At the PET-OMAD-S (machine-learned potential) level, NbWO4 (Cmmm) shows a Hill-averaged shear modulus G_H of 115.5 GPa and a Young's modulus (Voigt–Reuss–Hill average) of 302.3 GPa.
At the MACE-MPA-0 (machine-learned potential) level, tetragonal Sr₂NbSnO₆ (P4/mmm, #123) shows a Hill-averaged shear modulus G_H of 72.08 GPa, a Young's modulus (Voigt–Reuss–Hill average) of 183.0 GPa, an elastic stiffness coefficient c11 of 227.8 GPa, an elastic stiffness coefficient c12 of 106.5 GPa, an elastic stiffness coefficient c13 of 65.20 GPa and an elastic stiffness coefficient c33 of 259.9 GPa.
At the MACE-MPA-0 (machine-learned potential) level, rhombohedral Au₄GaAl₇ (R3m, #160) shows a Hill-averaged shear modulus G_H of 41.62 GPa, a Young's modulus (Voigt–Reuss–Hill average) of 109.9 GPa, an elastic stiffness coefficient c11 of 164.0 GPa, an elastic stiffness coefficient c12 of 74.07 GPa, an elastic stiffness coefficient c13 of 67.52 GPa and an elastic stiffness coefficient c33 of 169.4 GPa.
According to PET-MAD-S 1.6 (machine-learned potential), Ga7P4As3 (R3) has a Hill-averaged shear modulus G_H of 44.96 GPa, a Young's modulus (Voigt–Reuss–Hill average) of 111.3 GPa, an elastic stiffness coefficient c11 of 138.3 GPa, an elastic stiffness coefficient c12 of 41.19 GPa, an elastic stiffness coefficient c13 of 32.13 GPa and an elastic stiffness coefficient c33 of 148.0 GPa.